Simulation summary

crystal & symmetry & system & theory & remark & result \\
\hline
zinc-blende GaAs & F-43m, no. 216 & (O_As–O_As) defect complex, defect charge of +2 & r2SCAN & such values missed their lab check; one k-point can split like atoms by about 0.3 eV & initial-state As 3d binding-energy shift from the perfect crystal (mean over 2 atoms 3.2 Å from the defect's centre) 0.33 eV; initial-state As 3d binding-energy shift from the perfect crystal (mean over 2 atoms 3.5 Å from the defect's centre) 0.51 eV; initial-state As 3d binding-energy shift from the perfect crystal (mean over 3 atoms 4.4 Å from the defect's centre) 0.38 eV \\
zinc-blende AlAs & - & Va_As defect, defect charge of +3 & r2SCAN & such values missed their lab check & initial-state As 3d binding-energy shift from the perfect crystal (mean over 12 atoms 4.1 Å from the defect's centre) 1.04 eV \\